crystal & symmetry & functional & result \\
\hline
GeVF$_{5}$ & C2/c, monoclinic & r²SCAN+U & unsigned quadrupole coupling constant (QCC) of V 8.46 MHz; frequency of the uppermost V NQR line 1.65 MHz \\
CsNa2SbS4 & I-42m & r²SCAN+rVV10 & unsigned quadrupole coupling constant (QCC) of Na 3.28 MHz; frequency of the uppermost Na NQR line 1.64 MHz; V$_{zz}$(Sb) 0.148 ×10²¹ V/m²; Sb quadrupolar asymmetry parameter η$_{Q}$ 0.00; unsigned quadrupole coupling constant (QCC) of Sb 1.94 MHz; frequency of the uppermost Sb NQR line 0.581 MHz \\
AlC$_{3}$NH$_{8}$Cl$_{2}$ & P$\bar{1}$, triclinic & r²SCAN+rVV10 & unsigned quadrupole coupling constant (QCC) of Al 3.14 MHz; frequency of the uppermost Al NQR line 0.874 MHz \\
SrGa2Te4 & I422 & r²SCAN+rVV10 & unsigned quadrupole coupling constant (QCC) of Ga 3.92 MHz; frequency of the uppermost Ga NQR line 1.97 MHz; V$_{zz}$(Te) -35.8 ×10²¹ V/m²; Te quadrupolar asymmetry parameter η$_{Q}$ 0.36 \\
Y8Ga3Te4S & R-3m & r²SCAN+rVV10 & unsigned quadrupole coupling constant (QCC) of S 2.60 MHz; frequency of the uppermost S NQR line 1.30 MHz \\
La2O2Se & I4/mmm & r2SCAN & unsigned quadrupole coupling constant (QCC) of O 0.492 MHz; frequency of the uppermost O NQR line 0.148 MHz; V$_{zz}$(Se) -1.89 ×10²¹ V/m²; Se quadrupolar asymmetry parameter η$_{Q}$ 0.00 \\
SrCo$_{3}$Si$_{2}$ & P6/mmm, hexagonal & r2SCAN & unsigned quadrupole coupling constant (QCC) of Co 35.5 MHz; frequency of the uppermost Co NQR line 7.61 MHz; V$_{zz}$(Si) -2.18 ×10²¹ V/m²; Si quadrupolar asymmetry parameter η$_{Q}$ 0.00 \\
C$_{28}$H$_{30}$N$_{4}$O$_{2}$S$_{2}$ & P$\bar{1}$, triclinic & r²SCAN+rVV10 & unsigned quadrupole coupling constant (QCC) of S 35.9 MHz; frequency of the uppermost S NQR line 19.1 MHz \\
SrCo$_{2}$In$_{9}$ & P6/mmm, hexagonal & r2SCAN & unsigned quadrupole coupling constant (QCC) of Co 16.2 MHz; frequency of the uppermost Co NQR line 3.48 MHz \\
Rb$_{2}$TcOCl$_{5}$ & I4mm, tetragonal & r²SCAN+rVV10 & unsigned quadrupole coupling constant (QCC) of Tc 54.6 MHz; frequency of the uppermost Tc NQR line 9.10 MHz; V$_{zz}$(O) -6.41 ×10²¹ V/m²; O quadrupolar asymmetry parameter η$_{Q}$ 0.00; unsigned quadrupole coupling constant (QCC) of O 3.97 MHz; frequency of the uppermost O NQR line 1.19 MHz \\
RbInH$_{2}$ & Cmcm, orthorhombic & r2SCAN & unsigned quadrupole coupling constant (QCC) of In 132 MHz; frequency of the uppermost In NQR line 22.0 MHz; V$_{zz}$(H) 0.62 ×10²¹ V/m²; H quadrupolar asymmetry parameter η$_{Q}$ 0.00; unsigned quadrupole coupling constant (QCC) of H 0.043 MHz; frequency of the uppermost H NQR line 0.032 MHz \\
MnOsSb2O6 & P21/c & r²SCAN+U & unsigned quadrupole coupling constant (QCC) of Sb 348 MHz; frequency of the uppermost Sb NQR line 99.9 MHz \\
Mg$_{2}$Pd$_{5}$As & Pbam, orthorhombic & r2SCAN & unsigned quadrupole coupling constant (QCC) of As 43.3 MHz; frequency of the uppermost As NQR line 21.7 MHz \\
Cs$_{2}$VOF$_{4}$·H$_{2}$O & C2/c, monoclinic & r²SCAN+U & unsigned quadrupole coupling constant (QCC) of H 0.238 MHz; frequency of the uppermost H NQR line 0.187 MHz \\
GaLiP2Se6 & P-31c & r²SCAN+rVV10 & unsigned quadrupole coupling constant (QCC) of Ga 3.76 MHz; frequency of the uppermost Ga NQR line 1.88 MHz; V$_{zz}$(P) -0.169 ×10²¹ V/m²; P quadrupolar asymmetry parameter η$_{Q}$ 0.00; V$_{zz}$(Se) 44.4 ×10²¹ V/m²; Se quadrupolar asymmetry parameter η$_{Q}$ 0.57 \\
Tb3Mn3Ga2Si & P-62m & r2SCAN & unsigned quadrupole coupling constant (QCC) of Ga 12.8 MHz; frequency of the uppermost Ga NQR line 7.24 MHz; V$_{zz}$(Si) -0.70 ×10²¹ V/m²; Si quadrupolar asymmetry parameter η$_{Q}$ 0.42 \\